| formula | symmetry | system | functional | formation energy [eV] |
|---|---|---|---|---|
| Mn2ZnC | P63/mmc | neutral Mn-on-Zn antisite, 32-atom cell, from the pure elements | r2SCAN+rVV10 | 0.21 |